Simulation summary

| Compound | Symmetry | Theory | Result |
|---|---|---|---|
| Zr2Ta2Cu | I4/mmm | r²SCAN | density of states within about 0.2 eV of the Fermi level 1.075 states/eV per atom; Drude plasma energy (mean over directions) 4.656 eV; Drude plasma energy (in the basal plane) 5.071 eV; Drude plasma energy (along c) 3.689 eV; resistivity times mean free path, ρλ (mean over directions) 9.717 10⁻¹⁶ Ω m²; resistivity times mean free path, ρλ (in the basal plane) 8.068 10⁻¹⁶ Ω m² |
| K2HfF4Cl2 | C2/m | vdW-DF3-opt1 | formation energy -3.12 eV/atom |
| CsNaCdS2 | I-4m2 | PBEsol | elastic constant C13 12.46 GPa; elastic constant C33 33.47 GPa; elastic constant C44 7.73 GPa; Poisson's ratio (Hill average) 0.275; longitudinal speed of sound in a polycrystal 3.148 km/s; transverse speed of sound in a polycrystal 1.755 km/s |
| Ti2VWN2 | P4mm | TM | formation energy -0.55 eV/atom |